First-principles data

formula & space group & method & result \\
\hline
Bi2SrBaNa2 & P-4m2 & HSE06 & lowest optical phonon frequency at Γ (imaginary shown as negative) 43.68 1/cm \\
Ge9Si5 & R3m & PET-OMAD-S (machine-learned potential) & lowest optical phonon frequency at Γ (imaginary shown as negative) 38.55 1/cm; lattice thermal conductivity at 300 K, averaged over x, y and z 33.55 W/mK; κ_ph(300 K) perpendicular to the c axis 38.24 W/mK; lattice thermal conductivity κ_L along c at 300 K 24.16 W/mK; Tr(κ_L)/3 at 300 K with zero isotopic mass variance 38.21 W/mK \\
ZnY2F8 & C2/m & B3LYP & lowest optical phonon frequency at Γ (imaginary shown as negative) 97.97 1/cm \\
CaBO3 & P1 & PBEsol & lowest optical phonon frequency at Γ (imaginary shown as negative) 96.74 1/cm; average high-frequency dielectric constant 2.974; directionally averaged long-wavelength refractive index 1.725 \\